First-principles data

PBEsol on HSE06 geometries predicts that Rh on Ge's site in rutile GeO2 (space group P42/mnm) (charge 0, spin 1/2, about D2h symmetry, nucleus: Ge with 6 O at 1.88 to 1.91 Å, 3.44 Å from the atom with the most spin, mean of 4 alike) has a CQ(⁷³Ge) of 14.1 MHz and a Voronoi spin population of the atom of 0.000 electrons.
HSE predicts that a pair made of a Ge dopant on an Al site and a Ge dopant on an Al site (Ge_Al–Ge_Al) in 2H-AlN (charge +1, spin 1/2, about Cs symmetry, nucleus: Ge with 4 N at 1.94 to 2.20 Å, part of the defect and with the most spin) (remark: this charge is never the stable one) has a CQ(⁷³Ge) of 12.7 MHz, a nuclear quadrupole coupling asymmetry η of 0.74, a Voronoi spin population of the atom of 0.300 electrons, a net s-electron spin within the atom's projector augmented-wave sphere of 0.205 electrons and a PAW-sphere p spin population of the atom of 0.051 electrons.